Simulation summary

| Compound | Space group | Theory | Result |
|---|---|---|---|
| Ti3IrS6 | R-3, #148 | r2SCAN | orbital-resolved DOS at EF for Ti 3d (eV⁻¹ per Ti atom) 1.01; orbital-resolved DOS at EF for Ir 5d (eV⁻¹ per Ir atom) 0.65; orbital-resolved DOS at EF for S 3p (eV⁻¹ per S atom) 0.13 |
| Yb3Pt4 | R-3, #148 | r2SCAN | density of states at the Fermi level with spin-orbit coupling 2.28 per eV per atom |